Simulation summary

| Compound | Case | Theory | Remark | Reaction energy of the ligand's uptake [eV] |
|---|---|---|---|---|
| BaF2 (111) | reaction Ba* + F* + H(Me2amd)(g) → Ba(Me2amd)* + HF(g) (Me2amd = N,N'-dimethylacetamidinate) at a top Ba atom (originally bonded to 7 F), cell area 1.48 nm² | RPBE//r²SCAN+rVV10 | not checked against measurements | 2.02 |
| AgCl (100) | reaction Ag* + PMe3(g) → Ag(PMe3)* at a top Ag atom (originally bonded to 4 Cl), cell area 1.81 nm² | RPBE//r²SCAN+rVV10 | not checked against measurements; the whole slab distorted, so it may not be the real surface | -0.32 |
| surface-fluorinated monoclinic HfO2(-111) (F coverage: 18.3 atoms/nm²) | reaction Hf* + pyridine(g) → Hf(py)* (py = pyridine) at a top Hf atom (originally bonded to 6 F; already out on the surface, 6.3 Å from its lattice site), reconstructed surface, 1.31 nm² cell | RPBE//r²SCAN+rVV10 | not checked against measurements; the surface has many rebuilt forms, and lower ones may exist; the surface is metastable, as it has a lower form | 0.20 |
| CdF2 (111) | reaction Cd* + F* + H(Me2amd)(g) → Cd(Me2amd)* + HF(g) (Me2amd = N,N'-dimethylacetamidinate) at a top Cd atom (originally bonded to 7 F), cell area 1.50 nm² | rev-vdW-DF2//r²SCAN+rVV10 | not checked against measurements; a state may be metastable | 0.16 |
| GaF3(01-12) with an extra GaF3 formula unit | reaction Ga(PMe3)* + PMe3(g) → Ga(PMe3)2* at the added Ga atom (originally bonded to 6 F), cell area 2.01 nm² | r²SCAN+rVV10 | not checked against measurements; a state may be metastable | -1.57 |
| β-PbF2(111) | reaction Pb(CH3)* + F* + Al(CH3)3(g) → Pb(CH3)2* + AlF(CH3)2(g) at a top Pb atom (originally bonded to 7 F), 1.35 nm² cell | RPBE//r²SCAN+rVV10 | not checked against measurements; may include a rearrangement of the surface | -1.49 |
| fluorine-terminated rutile SnO2(110) at 9.3 F nm⁻² | reaction Sn(acnac)2* + F* + Hacnac(g) → Sn(acnac)3* + HF(g) (acnac = 4-iminopent-2-en-2-olate) at a top Sn atom (originally bonded to 5 O and 1 F), cell area 1.29 nm² | RPBE//r²SCAN+rVV10 | not checked against measurements; a state may be metastable; crowded by its periodic images; sensitive to the slab's thickness | 1.67 |
| fluorinated alpha-Al2O3(0001), 10.2 F/nm² | reaction Al* + F* + H2O(g) → Al(OH)* + HF(g) at a top Al atom (originally bonded to 3 F and 3 O), reconstructed surface, 1.37 nm² cell | RPBE//r²SCAN+rVV10 | not checked against measurements; the surface has many rebuilt forms, and lower ones may exist | -0.08 |
| α-AlF3(01-12) plus one AlF3 unit | reaction Al(dmae)2* + F* + Hdmae(g) → Al(dmae)3* + HF(g) (dmae = 2-dimethylaminoethoxide) at the added Al atom (originally bonded to 5 F), cell area 1.92 nm² | rev-vdW-DF2//r²SCAN+rVV10 | not checked against measurements | -0.20 |
| MnCl2(10-14) | reaction Mn(THF)* + THF(g) → Mn(THF)2* at a top Mn atom (originally bonded to 5 Cl), 1.58 nm² cell | r²SCAN+rVV10 | not checked against measurements; a state may be metastable | -0.52 |
| LaCl3 (10-10) | reaction La(CH3COO)* + Cl* + CH3COOH(g) → La(CH3COO)2* + HCl(g) at a top La atom (originally bonded to 8 Cl), cell area 1.96 nm² | rev-vdW-DF2//r²SCAN+rVV10 | not checked against measurements | -0.15 |
| LaF3 (0001) | reaction La(SCH3)2* + F* + CH3SH(g) → La(SCH3)3* + HF(g) at a top La atom (originally bonded to 9 F), cell area 1.33 nm² | ωB97M-V//r²SCAN+rVV10 | not checked against measurements | 0.73 |
| (100) facet of δ-ZnCl2 | reaction Zn* + SMe2(g) → Zn(SMe2)* at a top Zn atom (originally bonded to 4 Cl), cell area 1.82 nm² | RPBE//r²SCAN+rVV10 | not checked against measurements | 0.04 |
| β-ZrF4(100) with one added ZrF4 unit | reaction Zr* + F* + H2O(g) → Zr(OH)* + HF(g) at the added Zr atom (originally bonded to 6 F), 1.54 nm² cell | RPBE//r²SCAN+rVV10 | not checked against measurements | 0.89 |
| fluorinated bixbyite Y2O3(111), with 3.1 F per nm² | reaction Y(OCH3)2* + F* + Si(CH3)3(OCH3)(g) → Y(OCH3)3* + SiF(CH3)3(g) at a top Y atom (originally bonded to 3 O and 3 F), 1.94 nm² cell | RPBE//r²SCAN+rVV10 | not checked against measurements | 0.21 |
| beta-ZrF4 (-111) | reaction ZrH* + F* + H2(g) → ZrH2* + HF(g) at a top Zr atom (originally bonded to 6 F), cell area 1.80 nm² | HSE06-D3(BJ)//r²SCAN+rVV10 | not checked against measurements | 1.73 |
| HfF4(100) with an extra HfF4 formula unit | reaction Hf* + CO(g) → Hf(CO)* at the added Hf atom (originally bonded to 6 F), cell area 1.52 nm² | RPBE//r²SCAN+rVV10 | not checked against measurements | -0.15 |
| clean α-Fe2O3(01-12) surface | reaction Fe* + CH3OH(g) → Fe(OCH3)* + H* (on O) at a top Fe atom (originally bonded to 5 O), cell area 1.35 nm² | rev-vdW-DF2//r²SCAN+rVV10 | not checked against measurements | -0.98 |
| InF3 (01-12) | reaction In(OH)2* + F* + H2O(g) → In(OH)3* + HF(g) at a top In atom (originally bonded to 6 F), cell area 1.17 nm² | ωB97M-V//r²SCAN+rVV10 | not checked against measurements | 0.10 |
| SnF4 (001) | reaction Sn* + PEt3(g) → Sn(PEt3)* at a top Sn atom (originally bonded to 6 F), cell area 1.65 nm² | r²SCAN+rVV10 | not checked against measurements; a state may be metastable | -2.77 |
| fluorinated anatase TiO2 (101) slab with 10.3 F atoms per square nanometre | reaction Ti(HCOO)* + F* + HCOOH(g) → Ti(HCOO)2* + HF(g) at a top Ti atom (originally bonded to 4 O and 2 F), cell area 1.16 nm² | rev-vdW-DF2//r²SCAN+rVV10 | not checked against measurements | 0.31 |
| MgF2(110) | reaction Mg(OH)* + F* + H2O(g) → Mg(OH)2* + HF(g) at a top Mg atom (originally bonded to 5 F), 1.58 nm² cell | RPBE//r²SCAN+rVV10 | not checked against measurements | 0.69 |
| ZnF2 (101) | reaction Zn* + F* + HCl(g) → ZnCl* + HF(g) at a top Zn atom (originally bonded to 5 F), cell area 1.32 nm² | ωB97M-V//r²SCAN+rVV10 | not checked against measurements | -0.39 |
| fluorinated bixbyite In2O3(111) with 3.4 F/nm² | reaction In* + F* + NH3(g) → In(NH2)* + HF(g) at a top In atom (originally bonded to 3 O and 3 F), cell area 1.78 nm² | rev-vdW-DF2//r²SCAN+rVV10 | not checked against measurements | 0.49 |
| (01-12) CrF3 at the fivefold site | reaction Cr(hfac)* + F* + Hhfac(g) → Cr(hfac)2* + HF(g) at a top Cr atom (originally bonded to 5 F), cell area 1.27 nm² | r²SCAN+rVV10 | not checked against measurements; a state may be metastable | 0.25 |
| CuCl2(001) | reaction Cu* + PF3(g) → Cu(PF3)* at a top Cu atom (originally bonded to 4 Cl), 1.67 nm² cell | HSE06-D3(BJ)//r²SCAN+rVV10 | not checked against measurements; a lower magnetic state may exist; a state may be metastable | 0.52 |
| GaN(0001), with three Cl for every four top Ga atoms | reaction Ga* + Cl* + C2H6(g) → Ga(C2H5)* + HCl(g) at a top Ga atom (originally bonded to 3 N and 2 Cl), 1.05 nm² cell | ωB97M-V//r²SCAN+rVV10 | not checked against measurements; the polar slab has an unscreened field | 1.39 |
| CuCl (110) | reaction Cu* + DME(g) → Cu(DME)* (DME = 1,2-dimethoxyethane) at a top Cu atom (originally bonded to 3 Cl), cell area 1.60 nm² | HSE06-D3(BJ)//r²SCAN+rVV10 | not checked against measurements; the whole slab distorted, so it may not be the real surface | -0.80 |
| GeO2 (rutile, P4₂/mnm, clean (110) surface) | reaction Ge(HCOO)2* + HCOOH(g) → Ge(HCOO)3* + H* (on O) at a top Ge atom (originally bonded to 5 O), cell area 1.43 nm² | HSE06-D3(BJ)//r²SCAN+rVV10 | not checked against measurements; a state may be metastable; sensitive to the slab's thickness | -0.91 |
| (100) ScF3 at the fivefold site | reaction Sc(THF)* + THF(g) → Sc(THF)2* at a top Sc atom (originally bonded to 5 F), cell area 1.62 nm² | rev-vdW-DF2//r²SCAN+rVV10 | not checked against measurements; a state may be metastable; includes a rearrangement of the surface | 0.17 |
| CuBr (110) | reaction Cu* + PMe3(g) → Cu(PMe3)* at a top Cu atom (originally bonded to 3 Br), cell area 1.78 nm² | r²SCAN+rVV10 | not checked against measurements; the whole slab distorted, so it may not be the real surface | -1.53 |
| amorphous HfOF2 | reaction Hf(PMe3)* + PMe3(g) → Hf(PMe3)2* at a top Hf atom (originally bonded to 6 F), 1.39 nm² cell | HSE06-D3(BJ)//r²SCAN+rVV10 | not checked against measurements; a state may be metastable; one site of one small amorphous model | -1.21 |